DFT results

compound	space group	case	method	remark	result
C	Fd-3m	Zn on C's site, in its lowest form at each charge	HSE	-	defect level E(-1/-2) − E_v, hydrostatic strain with ΔV/V₀ = -1.5% 3.046 eV; defect level E(-1/-2) − E_v, hydrostatic strain with ΔV/V₀ = +1.5% 3.013 eV; charge transition level ε(-1/-2) relative to the VBM at -2% biaxial strain in the (001) plane, most favorable defect orientation 3.027 eV; charge transition level ε(-1/-2) relative to the VBM at +2% biaxial strain in the (001) plane, most favorable defect orientation 2.888 eV; defect level E(-1/-2) − E_v in the most stable orientation, uniaxially stressed along [110] to -1% strain 3.063 eV; defect level E(-1/-2) − E_v in the most stable orientation, uniaxially stressed along [110] to +1% strain 2.997 eV
monoclinic hafnium(IV) oxide	P2_1/c, No. 14	Cr(Hf), most favourable atomic arrangement for each defect charge	HSE	the supercell may bias an open shell's anisotropy; not checked against measurements	defect level E(-1/-2) − E_v, hydrostatic strain with ΔV/V₀ = -1.5% 4.674 eV; defect level E(-1/-2) − E_v, hydrostatic strain with ΔV/V₀ = +1.5% 4.421 eV; (-1/-2) charge transition level above the VBM at -2% biaxial strain in the (001) plane 5.061 eV; (-1/-2) charge transition level above the VBM at +2% biaxial strain in the (001) plane 4.117 eV; (-1/-2) charge transition level above the VBM at -1% strain under uniaxial stress along [100] 4.608 eV; (-1/-2) charge transition level above the VBM at +1% strain under uniaxial stress along [100] 4.483 eV
c-boron nitride	-	N(B), most favourable atomic arrangement for each defect charge	HSE	not checked against measurements	defect level E(+1/0) − E_v, hydrostatic strain with ΔV/V₀ = -1.5% 2.839 eV; defect level E(+1/0) − E_v, hydrostatic strain with ΔV/V₀ = +1.5% 2.809 eV; charge transition level ε(+1/0) relative to the VBM at -2% biaxial strain in the (001) plane, most favorable defect orientation 2.743 eV; charge transition level ε(+1/0) relative to the VBM at +2% biaxial strain in the (001) plane, most favorable defect orientation 2.603 eV; defect level E(+1/0) − E_v in the most stable orientation, uniaxially stressed along [110] to -1% strain 2.754 eV; defect level E(+1/0) − E_v in the most stable orientation, uniaxially stressed along [110] to +1% strain 2.742 eV
wurtzite gallium mononitride	-	P(N)–P(N) pair, most favourable atomic arrangement for each defect charge	HSE	not checked against measurements	defect level E(+2/0) − E_v, hydrostatic strain with ΔV/V₀ = -1.5% 0.854 eV; defect level E(+2/0) − E_v, hydrostatic strain with ΔV/V₀ = +1.5% 0.820 eV; (+2/0) charge transition level above the VBM at -2% biaxial strain in the (001) plane 0.940 eV; (+2/0) charge transition level above the VBM at +2% biaxial strain in the (001) plane 0.628 eV; defect level E(+2/0) − E_v in the most stable orientation, uniaxially stressed along [100] to -1% strain 0.895 eV; defect level E(+2/0) − E_v in the most stable orientation, uniaxially stressed along [100] to +1% strain 0.823 eV
wurtzite aluminium nitride	P6_3mc, No. 186	Re(Al), most favourable atomic arrangement for each defect charge	HSE	not checked against measurements	defect level E(+2/+1) − E_v, hydrostatic strain with ΔV/V₀ = -1.5% 2.296 eV; defect level E(+2/+1) − E_v, hydrostatic strain with ΔV/V₀ = +1.5% 2.332 eV; (+2/+1) charge transition level above the VBM at -2% biaxial strain in the (001) plane 2.516 eV; (+2/+1) charge transition level above the VBM at +2% biaxial strain in the (001) plane 2.145 eV; defect level E(+2/+1) − E_v in the most stable orientation, uniaxially stressed along [100] to -1% strain 2.339 eV; defect level E(+2/+1) − E_v in the most stable orientation, uniaxially stressed along [100] to +1% strain 2.268 eV
CaF2	Fm-3m	O on F's site next to interstitial H, in its lowest form at each charge	HSE	the supercell may bias an open shell's anisotropy; not checked against measurements	defect level E(+1/0) − E_v, hydrostatic strain with ΔV/V₀ = -1.5% 1.957 eV; defect level E(+1/0) − E_v, hydrostatic strain with ΔV/V₀ = +1.5% 2.013 eV; charge transition level ε(+1/0) relative to the VBM at -2% biaxial strain in the (001) plane, most favorable defect orientation 1.962 eV; charge transition level ε(+1/0) relative to the VBM at +2% biaxial strain in the (001) plane, most favorable defect orientation 1.993 eV; defect level E(+1/0) − E_v in the most stable orientation, uniaxially stressed along [110] to -1% strain 1.992 eV; defect level E(+1/0) − E_v in the most stable orientation, uniaxially stressed along [110] to +1% strain 2.004 eV
3C-SiC	F-43m	Zn on Si's site, in its lowest form at each charge	HSE	not checked against measurements	defect level E(-1/-2) − E_v, hydrostatic strain with ΔV/V₀ = -1.5% 1.352 eV; defect level E(-1/-2) − E_v, hydrostatic strain with ΔV/V₀ = +1.5% 1.336 eV; charge transition level ε(-1/-2) relative to the VBM at -2% biaxial strain in the (001) plane, most favorable defect orientation 1.311 eV; charge transition level ε(-1/-2) relative to the VBM at +2% biaxial strain in the (001) plane, most favorable defect orientation 1.201 eV; defect level E(-1/-2) − E_v in the most stable orientation, uniaxially stressed along [110] to -1% strain 1.307 eV; defect level E(-1/-2) − E_v in the most stable orientation, uniaxially stressed along [110] to +1% strain 1.319 eV
β-gallium sesquioxide	C2/m, No. 12	Mn(Ga), most favourable atomic arrangement for each defect charge	HSE	the supercell may bias an open shell's anisotropy; not checked against measurements	defect level E(0/-1) − E_v, hydrostatic strain with ΔV/V₀ = -1.5% 3.472 eV; defect level E(0/-1) − E_v, hydrostatic strain with ΔV/V₀ = +1.5% 3.268 eV; (0/-1) charge transition level above the VBM at -2% biaxial strain in the (001) plane 3.570 eV; (0/-1) charge transition level above the VBM at +2% biaxial strain in the (001) plane 3.049 eV; (0/-1) charge transition level above the VBM at -1% strain under uniaxial stress along [100] 3.418 eV; (0/-1) charge transition level above the VBM at +1% strain under uniaxial stress along [100] 3.323 eV